At the rev-vdW-DF2 level, a neutral molybdenum vacancy (VMo) (next to 3 S and 3 Te) in Mo2S2SeTe (space group P3m1, trigonal) (24 atoms/cell) shows a mean outward shift of the defect site's first shell of neighbours of -0.053 Å and a largest shift of a host atom of 0.162 Å.
At the DFT-PBEsol level, a neutral bismuth antisite on the indium site (BiIn) in BiInO3 (space group R32, rhombohedral) (30 atoms/cell) shows a mean outward shift of the defect site's first shell of neighbours of 0.103 Å and a largest shift of a host atom of 0.363 Å.
At the DFT-PBEsol level, a neutral Al vacancy (3-fold site) in Al2NP (space group P3m1) (36-atom cell) shows a mean outward shift of the defect site's first shell of neighbours of 0.471 Å and a largest shift of a host atom of 0.476 Å.
At the DFT-r2SCAN level, a neutral tin vacancy (VSn) in SnSi7 (space group P-43m, cubic) (64 atoms/cell) shows a mean outward shift of the defect site's first shell of neighbours of -0.270 Å and a largest shift of a host atom of 0.270 Å.
According to DFT-r2SCAN, a neutral tantalum antisite on the aluminum site (TaAl) in AlTaO4 (space group C2/m, monoclinic) (36 atoms/cell) has a mean outward shift of the defect site's first shell of neighbours of 0.114 Å and a largest shift of a host atom of 0.360 Å.
According to DFT-PBEsol, a neutral oxygen vacancy (VO) (site 1 of 3) in paraelectric CsH2PO4 (32 atoms/cell) has a mean outward shift of the defect site's first shell of neighbours of -1.034 Å and a largest shift of a host atom of 1.051 Å.
According to PBE+D3(BJ), a neutral S vacancy in Bi4SeS (space group P-3m1) (36-atom cell) has a mean outward shift of the defect site's first shell of neighbours of -0.004 Å and a largest shift of a host atom of 0.206 Å.
At the DFT-r2SCAN level, a neutral mercury vacancy (VHg) in Cd2HgTe3 (space group I-4m2, tetragonal) (30 atoms/cell) shows a mean outward shift of the defect site's first shell of neighbours of -0.251 Å and a largest shift of a host atom of 0.253 Å.
According to DFT-PBE, a neutral magnesium vacancy (VMg) in cubic RbMgF3 (35 atoms/cell) has a mean outward shift of the defect site's first shell of neighbours of 0.257 Å and a largest shift of a host atom of 0.259 Å.
At the DFT-PBE level, a neutral oxygen vacancy (VO) in KNa2AuO2 (space group Pnnm, orthorhombic) (24 atoms/cell) shows a mean outward shift of the defect site's first shell of neighbours of -0.045 Å and a largest shift of a host atom of 0.360 Å.
At the DFT-PBEsol level, a neutral copper vacancy (VCu) in 2H delafossite CuInO2 (32 atoms/cell) shows a mean outward shift of the defect site's first shell of neighbours of 0.080 Å and a largest shift of a host atom of 0.162 Å.
According to PBE+D3(BJ), a neutral tungsten antisite on the molybdenum site (WMo) (site 1 of 3) in WMo3Se8 (space group Pmm2, orthorhombic) (24 atoms/cell) has a mean outward shift of the defect site's first shell of neighbours of 0.003 Å and a largest shift of a host atom of 0.005 Å.
According to DFT-PBE, a neutral phosphorus antisite on the aluminum site (PAl) (next to 4 P) in Al3P2As (space group P3m1, trigonal) (24 atoms/cell) has a mean outward shift of the defect site's first shell of neighbours of -0.001 Å and a largest shift of a host atom of 0.080 Å.
According to PBE+D3(BJ), a neutral selenium vacancy (VSe) in 1T-TiSe2 (space group P-3m1, trigonal) (27 atoms/cell) has a mean outward shift of the defect site's first shell of neighbours of 0.283 Å and a largest shift of a host atom of 0.285 Å.
According to DFT-PBEsol, a neutral phosphorus vacancy (VP) (next to 1 Al and 3 Ga) in GaAlP2 (space group R3m, rhombohedral) (28 atoms/cell) has a mean outward shift of the defect site's first shell of neighbours of -0.212 Å and a largest shift of a host atom of 0.345 Å.
According to DFT-PBEsol, a neutral In vacancy (site 1 of 5) in In5Al3P8 (space group R3m) (48-atom cell) has a mean outward shift of the defect site's first shell of neighbours of -0.342 Å and a largest shift of a host atom of 0.410 Å.
At the DFT-PBE level, a neutral Cl vacancy in hexagonal LaCl3 (space group P63/m) (24-atom cell) shows a mean outward shift of the defect site's first shell of neighbours of 0.097 Å and a largest shift of a host atom of 0.203 Å.
At the DFT-PBE level, a neutral iron vacancy (VFe) (next to 4 Co and 4 Fe) in CoFe (space group C2/m, monoclinic) (24 atoms/cell) shows a mean outward shift of the defect site's first shell of neighbours of -0.043 Å and a largest shift of a host atom of 0.066 Å.
According to DFT-PBEsol, a neutral oxygen vacancy (VO) (site 2 of 2) in LaAlO3 (space group Imma, orthorhombic) (40 atoms/cell) has a mean outward shift of the defect site's first shell of neighbours of -0.001 Å and a largest shift of a host atom of 0.051 Å.
According to DFT-PBE, a neutral oxygen vacancy (VO) (site 1 of 6) in CdZn2O3 (space group P3m1, trigonal) (36 atoms/cell) has a mean outward shift of the defect site's first shell of neighbours of -0.215 Å and a largest shift of a host atom of 0.298 Å.
According to DFT-PBE, a neutral calcium antisite on the germanium site (CaGe) (5-fold site) in CaBe2Ge2 (space group P4/nmm, tetragonal) (30 atoms/cell) has a mean outward shift of the defect site's first shell of neighbours of 0.495 Å and a largest shift of a host atom of 0.638 Å.
According to DFT-PBE, a neutral W-on-Te antisite in WTeO6 (space group R-3) (under +1% of biaxial strain in the (0001) plane (on the ordered crystal's own axes), 32-atom cell) has a mean outward shift of the defect site's first shell of neighbours of -0.018 Å and a largest shift of a host atom of 0.059 Å.
At the DFT-r2SCAN level, a neutral indium antisite on the niobium site (InNb) in wolframite-type InNbO4 (24 atoms/cell) shows a mean outward shift of the defect site's first shell of neighbours of 0.132 Å and a largest shift of a host atom of 0.180 Å.
At the DFT (LDA) level, a neutral Ti-on-Ga antisite in Hf3Ti2Ga3 (space group P63/mcm) (32-atom cell) shows a mean outward shift of the defect site's first shell of neighbours of -0.016 Å and a largest shift of a host atom of 0.099 Å.
At the DFT-PBEsol level, a neutral O vacancy (site 2 of 2) in In3GaO6 (space group R3) (40-atom cell) shows a mean outward shift of the defect site's first shell of neighbours of -0.009 Å and a largest shift of a host atom of 0.267 Å.
According to DFT-r2SCAN, a neutral nitrogen vacancy (VN) (site 1 of 2) in Ga2NP (space group P3m1, trigonal) (32 atoms/cell) has a mean outward shift of the defect site's first shell of neighbours of 0.005 Å and a largest shift of a host atom of 0.285 Å.
At the DFT-PBEsol level, a neutral yttrium vacancy (VY) in LaYO3 (space group P3m1, trigonal) (30 atoms/cell) shows a mean outward shift of the defect site's first shell of neighbours of 0.233 Å and a largest shift of a host atom of 0.752 Å.
According to DFT-PBEsol, a neutral sulfur antisite on the cadmium site (SCd) in Lu2CdS4 (space group I4_1/amd, tetragonal) (28 atoms/cell) has a mean outward shift of the defect site's first shell of neighbours of -0.010 Å and a largest shift of a host atom of 0.221 Å.
At the DFT-PBEsol level, a neutral aluminum antisite on the scandium site (AlSc) (site 1 of 2) in Sc3Al2N5 (space group C2/m, monoclinic) (30 atoms/cell) shows a mean outward shift of the defect site's first shell of neighbours of -0.069 Å and a largest shift of a host atom of 0.080 Å.
At the rev-vdW-DF2 level, a neutral molybdenum antisite on the tellurium site (Mo_Te) (site 3 of 3) in MoVSeTe3 (space group P3m1, trigonal) (24 atoms/cell) shows a mean outward shift of the defect site's first shell of neighbours of -0.175 Å and a largest shift of a host atom of 0.179 Å.
According to DFT-PBEsol, a neutral niobium vacancy (VNb) (next to 6 C) in Nb5C2N3 (space group P-6m2, hexagonal) (40 atoms/cell) has a mean outward shift of the defect site's first shell of neighbours of 0.120 Å and a largest shift of a host atom of 0.138 Å.
According to DFT-PBE, a neutral gold vacancy (VAu) in NiAs-type AuSn (32 atoms/cell) has a mean outward shift of the defect site's first shell of neighbours of -0.106 Å and a largest shift of a host atom of 0.187 Å.